When Ta substituting for In in InSiTe3 (P-31m) (1 in 6) is calculated with r²SCAN+rVV10, the lattice parameter a is 7.099 angstrom, the lattice parameter c is 7.079 angstrom, the average bond length at the dopant site (6 nearest neighbors) is 2.821 angstrom and the ΔV_atom/V_atom is -1.561 %. We ran r²SCAN+rVV10 on WSeTe (Pmmn) and found that its lattice parameter a is 3.420 angstrom, its b lattice parameter is 13.86 angstrom and its lattice parameter c is 5.916 angstrom. When Hf4Bi2SbP (P-3m1, trigonal) is calculated with r²SCAN, the lattice parameter a is 3.959 angstrom and the lattice parameter c is 13.57 angstrom. When Be5Zn5S8Te2 (Cm) is calculated with r²SCAN, the lattice parameter a is 26.75 angstrom, the b lattice parameter is 3.724 angstrom and the lattice parameter c is 7.502 angstrom. We ran r²SCAN on ordered Hf0.5Ti0.5Te2 (Imma, orthorhombic) and found that its lattice parameter a is 7.944 angstrom, its b lattice parameter is 8.089 angstrom, its lattice parameter c is 11.32 angstrom, its density is 6.730 g cm⁻³, its average nearest-neighbor distance ⟨dNN⟩ is 2.818 angstrom and its shortest interatomic distance d_min is 2.803 angstrom. We ran r²SCAN on Bi substituting for Sn (next to 2 Ag and 5 Au) in Au7AgIn6Sn2 (Pmm2) (1 in 4) and found that its lattice parameter a is 3.760 angstrom, its b lattice parameter is 8.666 angstrom, its lattice parameter c is 10.53 angstrom, its average bond length at the dopant site (7 nearest neighbors) is 3.058 angstrom and its ΔV_atom/V_atom is 0.632 %. When a substitutional indium impurity at the gallium site (site 2 of 2) in Ti4AuGa3 (P4/mmm, tetragonal) (1 in 12) is calculated with r²SCAN, the lattice parameter a is 2.830 angstrom, the lattice parameter c is 15.92 angstrom, the average bond length at the dopant site (12 nearest neighbors) is 2.856 angstrom and the ΔV_atom/V_atom is 1.464 %. When a substitutional lead impurity at the gallium site (next to 8 Ga and 4 Mn) in Mn2Ga3 (P4/m, tetragonal) (1 in 18) is calculated with r²SCAN, the lattice parameter a is 6.215 angstrom, the lattice parameter c is 3.909 angstrom, the average bond length at the dopant site (12 nearest neighbors) is 2.900 angstrom and the ΔV_atom/V_atom is 5.997 %. We ran r²SCAN on LaNiGe3 (I4mm) and found that its lattice parameter a is 4.406 angstrom and its lattice parameter c is 9.681 angstrom. When a substitutional tellurium impurity at the sulfur site in rock-salt yttrium monosulfide (Fm-3m, cubic) (1 in 16) is calculated with r²SCAN, the lattice parameter a is 5.572 angstrom, the average bond length at the dopant site (6 nearest neighbors) is 2.962 angstrom and the ΔV_atom/V_atom is 2.550 %. We ran GGA-PBEsol on Mn2Fe2Co2SnSi (P-4m2, tetragonal) and found that its lattice parameter a is 4.000 angstrom, its lattice parameter c is 5.857 angstrom, its density is 8.615 g cm⁻³, its average nearest-neighbor distance ⟨dNN⟩ is 2.439 angstrom, its average distance from Mn to its 8 nearest neighbors is 2.481 angstrom and its average distance from Fe to its 8 nearest neighbors is 2.481 angstrom. When LaYSc2O6 (Pmn2_1, orthorhombic) is calculated with HSE, the lattice parameter a is 7.994 angstrom, the b lattice parameter is 5.754 angstrom, the lattice parameter c is 5.541 angstrom, the density is 5.391 g cm⁻³, the average nearest-neighbor distance ⟨dNN⟩ is 2.133 angstrom and the shortest interatomic distance d_min is 2.077 angstrom. We ran r²SCAN on a substitutional tin impurity at the aluminum site in Zr5AlPb2 (C2/c, monoclinic) (1 in 4) and found that its lattice parameter a is 12.64 angstrom, its b lattice parameter is 11.34 angstrom, its lattice parameter c is 5.604 angstrom, its average bond length at the dopant site (10 nearest neighbors) is 2.951 angstrom and its ΔV_atom/V_atom is 0.690 %. When Ge substituting for Sn in AuInSn (P42/mmc) (25% Ge) is calculated with r²SCAN (remark: doubtful: the k-mesh, or the interpolation on it, may be too coarse), the lattice parameter a is 4.658 angstrom and the lattice parameter c is 6.593 angstrom. When a substitutional iodine impurity at the tellurium site in ScPd5Te (P4/mmm, tetragonal) (1 in 4) is calculated with r²SCAN, the lattice parameter a is 4.053 angstrom, the lattice parameter c is 7.509 angstrom, the average bond length at the dopant site (8 nearest neighbors) is 2.763 angstrom and the ΔV_atom/V_atom is 1.059 %. We ran GGA-PBEsol on SrMgAg2Zn (C2) and found that its lattice parameter a is 6.021 angstrom, its b lattice parameter is 12.27 angstrom, its lattice parameter c is 4.180 angstrom, its density is 5.862 g cm⁻³, its average nearest-neighbor distance ⟨dNN⟩ is 2.785 angstrom and its average distance from Ag to its 5 nearest neighbors is 2.792 angstrom.